Calculated properties

formula & space group & case & functional & remark & result \\
\hline
MgO (magnesium oxide) & Fm$\bar{3}$m & PKA on the O sublattice, bonded to 6 Mg, 184-atom cell at 0 K, kicked about 3° off [211], 33° from pointing at a bonded neighbour, on a line that passes 1.1 Å from the Mg atom 1.8 Å ahead, one trajectory after a recoil of 74 eV & r2SCAN molecular dynamics & the pseudopotentials are a few % off in the closest collision & primary knock-on atom (PKA) kinetic energy E$_k$ at a simulation time of 314.98 fs 0.09 eV; primary knock-on atom (PKA) kinetic energy E$_k$ at a simulation time of 468.73 fs 0.07 eV \\
Al2O3 & - & recoiling Al atom, corundum structure, bonded to 6 O, 190-atom cell at 0 K, kicked along [0.57 0.43 -1 -0.31], 3° from pointing at a bonded neighbour, on a line that passes 0.1 Å from the O atom 1.9 Å ahead, one trajectory after a recoil of 39.1 eV & r2SCAN molecular dynamics & - & primary knock-on atom (PKA) kinetic energy E$_k$ at a simulation time of 36.37 fs 1.04 eV; primary knock-on atom (PKA) kinetic energy E$_k$ at a simulation time of 53.55 fs 0.10 eV; primary knock-on atom (PKA) kinetic energy E$_k$ at a simulation time of 81.15 fs 0.58 eV; primary knock-on atom (PKA) kinetic energy E$_k$ at a simulation time of 122.17 fs 0.20 eV; primary knock-on atom (PKA) kinetic energy E$_k$ at a simulation time of 181.43 fs 0.26 eV \\
Si (silicon) & Fd$\bar{3}$m & PKA on the Si sublattice, bonded to 4 Si, 144-atom cell at 0 K, kicked about 3° off [311], 32° from pointing at a bonded neighbour, on a line that passes 1.2 Å from the Si atom 2.0 Å ahead, one trajectory after a recoil of 11.9 eV & r2SCAN molecular dynamics & - & primary knock-on atom (PKA) kinetic energy E$_k$ at a simulation time of 38.67 fs 0.94 eV; primary knock-on atom (PKA) kinetic energy E$_k$ at a simulation time of 55.06 fs 0.59 eV \\
Ge & Fd-3m & recoiling Ge atom, bonded to 4 Ge, 144-atom cell at 0 K, kicked along [0.69 1 -0.38], 54° from pointing at a bonded neighbour, on a line that passes 1.3 Å from the Ge atom 4.5 Å ahead, one trajectory after a recoil of 27.1 eV & r2SCAN molecular dynamics & - & primary knock-on atom (PKA) kinetic energy E$_k$ at a simulation time of 59.95 fs 10.58 eV; primary knock-on atom (PKA) kinetic energy E$_k$ at a simulation time of 88.25 fs 7.53 eV; primary knock-on atom (PKA) kinetic energy E$_k$ at a simulation time of 133.49 fs 0.08 eV; primary knock-on atom (PKA) kinetic energy E$_k$ at a simulation time of 200.87 fs 0.10 eV; primary knock-on atom (PKA) kinetic energy E$_k$ at a simulation time of 299.93 fs 0.17 eV; primary knock-on atom (PKA) kinetic energy E$_k$ at a simulation time of 443.25 fs 0.85 eV \\
WS$_2$ (tungsten disulfide) & - & PKA on the S sublattice, 2H polytype, bonded to 3 W, 150-atom cell at 0 K, at r2SCAN+rVV10's lattice, kicked about 3° off the line of one of its bonds, towards that neighbour, 3° from pointing at a bonded neighbour, 47° from the c axis, on a line that passes 0.1 Å from the W atom 2.4 Å ahead, one trajectory after a recoil of 17.2 eV & r2SCAN molecular dynamics & - & primary knock-on atom (PKA) kinetic energy E$_k$ at a simulation time of 39.31 fs 6.69 eV; primary knock-on atom (PKA) kinetic energy E$_k$ at a simulation time of 58.34 fs 2.87 eV; primary knock-on atom (PKA) kinetic energy E$_k$ at a simulation time of 87.39 fs 0.69 eV; primary knock-on atom (PKA) kinetic energy E$_k$ at a simulation time of 135.16 fs 0.76 eV; primary knock-on atom (PKA) kinetic energy E$_k$ at a simulation time of 201.01 fs 0.44 eV; primary knock-on atom (PKA) kinetic energy E$_k$ at a simulation time of 296.56 fs 0.05 eV \\
MoS$_2$ (molybdenum disulphide) & - & PKA on the S sublattice, 2H polytype, bonded to 3 Mo, 150-atom cell at 0 K, at r2SCAN+rVV10's lattice, kicked about 3° off [000-1], 128° from pointing at a bonded neighbour, on a line that passes 0.2 Å from the Mo atom 4.7 Å ahead, one trajectory after a recoil of 8.29 eV & r2SCAN molecular dynamics & - & primary knock-on atom (PKA) kinetic energy E$_k$ at a simulation time of 4.52 fs 7.68 eV; primary knock-on atom (PKA) kinetic energy E$_k$ at a simulation time of 6.17 fs 7.26 eV; primary knock-on atom (PKA) kinetic energy E$_k$ at a simulation time of 7.87 fs 6.78 eV; primary knock-on atom (PKA) kinetic energy E$_k$ at a simulation time of 11.47 fs 5.74 eV; primary knock-on atom (PKA) kinetic energy E$_k$ at a simulation time of 17.52 fs 4.09 eV; primary knock-on atom (PKA) kinetic energy E$_k$ at a simulation time of 27.79 fs 1.96 eV \\
SiGe & F-43m & recoiling Ge atom, bonded to 4 Si, 144-atom cell at 0 K, kicked along [0.17 -1 0.01], 48° from pointing at a bonded neighbour, on a line that passes 1.6 Å from the Si atom 4.3 Å ahead, one trajectory after a recoil of 18.8 eV & r2SCAN molecular dynamics & - & primary knock-on atom (PKA) kinetic energy E$_k$ at a simulation time of 6.12 fs 17.69 eV; primary knock-on atom (PKA) kinetic energy E$_k$ at a simulation time of 7.76 fs 17.09 eV; primary knock-on atom (PKA) kinetic energy E$_k$ at a simulation time of 12.87 fs 14.91 eV; primary knock-on atom (PKA) kinetic energy E$_k$ at a simulation time of 18.37 fs 12.90 eV; primary knock-on atom (PKA) kinetic energy E$_k$ at a simulation time of 26.3 fs 11.11 eV; primary knock-on atom (PKA) kinetic energy E$_k$ at a simulation time of 39.11 fs 9.67 eV \\
HfO$_2$ (hafnia) & - & PKA on the O sublattice, monoclinic baddeleyite structure, axes a < b < c, β = 99°, bonded to 4 Hf, 192-atom cell at 0 K, kicked about 3° off the line of one of its bonds, towards that neighbour, 3° from pointing at a bonded neighbour, 53° from the c axis, on a line that passes 0.1 Å from the Hf atom 2.1 Å ahead, one trajectory after a recoil of 35.7 eV & r2SCAN molecular dynamics & the pseudopotentials are a few % off in the closest collision & primary knock-on atom (PKA) kinetic energy E$_k$ at a simulation time of 27.86 fs 10.69 eV; primary knock-on atom (PKA) kinetic energy E$_k$ at a simulation time of 41.82 fs 4.92 eV; primary knock-on atom (PKA) kinetic energy E$_k$ at a simulation time of 62.64 fs 1.13 eV; primary knock-on atom (PKA) kinetic energy E$_k$ at a simulation time of 93.02 fs 0.83 eV; primary knock-on atom (PKA) kinetic energy E$_k$ at a simulation time of 140.23 fs 0.38 eV; primary knock-on atom (PKA) kinetic energy E$_k$ at a simulation time of 207.71 fs 0.27 eV \\
GaAs (gallium arsenide) & F$\bar{4}$3m & PKA on the As sublattice, bonded to 4 Ga, 144-atom cell at 0 K, kicked about 3° off [110], 33° from pointing at a bonded neighbour, on a line that passes 0.2 Å from the As atom 4.0 Å ahead, one trajectory after a recoil of 27.1 eV & r2SCAN molecular dynamics & - & primary knock-on atom (PKA) kinetic energy E$_k$ at a simulation time of 5.37 fs 25.84 eV; primary knock-on atom (PKA) kinetic energy E$_k$ at a simulation time of 8.15 fs 24.05 eV; primary knock-on atom (PKA) kinetic energy E$_k$ at a simulation time of 12.56 fs 19.85 eV; primary knock-on atom (PKA) kinetic energy E$_k$ at a simulation time of 19.21 fs 15.64 eV; primary knock-on atom (PKA) kinetic energy E$_k$ at a simulation time of 26.37 fs 14.70 eV; primary knock-on atom (PKA) kinetic energy E$_k$ at a simulation time of 40.45 fs 8.58 eV \\
Si3N4 & - & recoiling N atom, β-Si3N4 structure, off the threefold axes, bonded to 3 Si, 182-atom cell at 0 K, kicked along [-0.03 -0.1 0.13 1], 60° from pointing at a bonded neighbour, on a line that passes 0.3 Å from the Si atom 3.4 Å ahead, one trajectory after a recoil of 56.3 eV & r2SCAN molecular dynamics & - & primary knock-on atom (PKA) kinetic energy E$_k$ at a simulation time of 26.09 fs 5.73 eV; primary knock-on atom (PKA) kinetic energy E$_k$ at a simulation time of 38.86 fs 4.70 eV; primary knock-on atom (PKA) kinetic energy E$_k$ at a simulation time of 58.11 fs 1.47 eV; primary knock-on atom (PKA) kinetic energy E$_k$ at a simulation time of 88.94 fs 0.38 eV; primary knock-on atom (PKA) kinetic energy E$_k$ at a simulation time of 130.76 fs 0.10 eV; primary knock-on atom (PKA) kinetic energy E$_k$ at a simulation time of 195.1 fs 0.11 eV \\
SiC (silicon carbide) & F$\bar{4}$3m & PKA on the C sublattice, bonded to 4 Si, 184-atom cell at 0 K, kicked along [1 0.08 0.09], 55° from pointing at a bonded neighbour, on a line that passes 0.5 Å from the C atom 4.3 Å ahead, one trajectory after a recoil of 22.6 eV & r2SCAN molecular dynamics & - & primary knock-on atom (PKA) kinetic energy E$_k$ at a simulation time of 24.09 fs 3.15 eV; primary knock-on atom (PKA) kinetic energy E$_k$ at a simulation time of 35.84 fs 1.18 eV; primary knock-on atom (PKA) kinetic energy E$_k$ at a simulation time of 53.47 fs 1.29 eV; primary knock-on atom (PKA) kinetic energy E$_k$ at a simulation time of 81.38 fs 1.24 eV; primary knock-on atom (PKA) kinetic energy E$_k$ at a simulation time of 120.21 fs 1.23 eV; primary knock-on atom (PKA) kinetic energy E$_k$ at a simulation time of 181.32 fs 0.46 eV \\